OH-terminated α-cristobalite SiO2(101) (4.9 single silanols/nm²), etch step (*CH2)(*O)2SiF + CH3F(g) → (*O)2SiF2 + *CH2(CH3) (CH3F breaking the Si-C back bond; CH2 in place of one of the site's O neighbours), 1.63 nm² cell by rev-vdW-DF2//r2SCAN+rVV10 (remark: not checked against measurements; the product probably lies well above its usual form) -> reaction energy ΔEr from the isolated reactants to the product -0.77 eV
amorphous In-Ga-Zn-O (In:Ga:Zn = 4:2:3), O atom (bonded to 2 In and 2 Zn; 2.97 Å from the defect) at interstitial H (charge +1; as a hydroxyl; nearest metals Zn at 2.4 Å, Zn at 2.5 Å, Zn at 2.6 Å, In at 2.8 Å and In at 3.6 Å) by LAK on r2SCAN geometries (remark: such values missed their lab check; a learned potential made the glass; includes a lasting rearrangement of the glass; the sign means little, as η is near 1) -> oxygen-17 quadrupolar coupling C_Q 2.16 MHz
NF3 adsorbed on bare W(110), coverage 0.88 per nm², intact by r2SCAN+rVV10 (remark: at best metastable, as a reacted form is lower in r2SCAN+rVV10) -> d_min(N_ads-W_surf) 2.31 angstrom, largest change in F-N bond length on adsorption 0.016 angstrom
amorphous indium gallium oxide with an atomic In:Ga ratio of 1:5, Ga atom (bonded to 4 O at 1.83 to 1.89 Å) (the 2nd highest in coupling of 3 such), defect-free, quenched sample 1 by LAK on r2SCAN geometries (remark: such values missed their lab check; a learned potential made the glass) -> ⁷¹Ga quadrupole coupling constant (C_Q) 8.9 MHz
anatase titanium dioxide, vanadium substitutional on Ti, in its lowest form at each charge by r2SCAN (remark: the supercell may bias an open shell's anisotropy; not checked against measurements) -> slope of the defect formation energy versus biaxial strain in the (001) plane (tensile positive) for charge state 0 7 meV/%, strain derivative of the defect formation energy for uniaxial stress along [100] (tensile strain positive), charge state 0, minimum over defect orientations -17 meV/%, rate of change of the formation energy with uniaxial-stress tensile strain along [100], q = 0, highest value over orientations 23 meV/%
SiI2* on Si-terminated Mo3Si(110) by optB88-vdW//rev-vdW-DF2 (remark: the same calculation in rev-vdW-DF2 missed its lab check on binding energies; some starts fell apart, so it may be short-lived) -> adsorption free energy in the harmonic approximation at 200 °C and 10 Pa -1.56 eV, adsorption free energy in the harmonic approximation at 300 °C and 10 Pa -1.29 eV, adsorption free energy in the harmonic approximation at 400 °C and 10 Pa -1.03 eV
gas-phase dissociative electron attachment e⁻ + GaMe2(AsH3) → GaMe(AsH3)⁻ + CH3 by r2SCAN-D4//ωB97X-D3(BJ) (remark: not checked against measurements) -> thermodynamic threshold (T = 0 K) 1.30 eV
alpha-aluminum oxide, Fe substitutional on Al (Fe_Al), charge -1, spin 2, about C1 symmetry, nucleus: O with 3 Al at 1.80 to 1.92 Å and 1 Fe at 2.00 Å, 2.0 Å from the atom with the most spin by DD-PBE0 on HSE06 geometries -> ¹⁷O isotropic hyperfine coupling constant -9.17 MHz, uniaxial hyperfine constant b of the oxygen-17 nucleus (A∥ = a + 2b) -1.94 MHz, ¹⁷O quadrupolar coupling constant CQ 1.98 MHz, ∫(ρ↑ − ρ↓) dV over the atom's Voronoi cell 0.045 electrons